Calculated properties

With LAK on r2SCAN geometries, we obtain for an O atom (bonded to 2 In and 1 Ga; 3.02 Å from the defect) at an O vacancy (charge 0; the missing O was bonded to 2 In and 1 Zn; nearest metals Zn at 1.7 Å, In at 1.8 Å, In at 2.3 Å, Ga at 3.2 Å and Ga at 3.2 Å) in amorphous InGaZnO4 (cooled at 270 K/ps) (remark: such values missed their lab check; a learned potential made the glass) a ¹⁷O quadrupole coupling constant (C_Q) of 4.66 MHz.